Task: estimate the PBE0-D3(BJ)//ωB97X-D3(BJ) result for the gas-phase dissociative ionization e⁻ + MgCl(SH) → MgCl + SH⁺ + 2 e⁻ (remark: not checked against measurements).
Answer: thermochemical reaction threshold ΔE(0 K) 13.77 eV

Q: What does r2SCAN+rVV10 give for the reaction H* + H* → H2(g) (recombinative desorption) with one atom from each of two neighbouring top atoms that aren't dimerised (SiH-H and SiH-H) on hydrogen-covered silicon (001)-2×1 surface with its in-plane lattice parameter changed by −1.5% (2.29 nm² surface cell)?
A: The d(H–H) at the TS (bond formed) is 0.88 angstrom, the R(Si-H) in the transition-state geometry, shorter of the two bonds broken is 1.78 angstrom, the transition-state interatomic distance of the Si–H bond broken in the reaction, larger of two values is 2.22 angstrom and the lower bound on the imaginary mode frequency at the first-order saddle point is 1059 cm⁻¹.